Simulation summary

α-Fe, (111) slab, 8.9 Å thick film by AM05 (remark: doubtful: it includes the strain energy of another functional's geometry) → E$_{surf}$ 3.5 J m-2 [experiment: Fe (Im-3m): mean surface energy 1.95 J/m² (in ultra high vacuum or helium)]